Simulation summary

We ran VASP (PBE, rigid bands) on H|Ge1Si1|Br at +1% strain with 5×10¹² electrons per cm² and found that its Stark shift of E_g is 6 meV.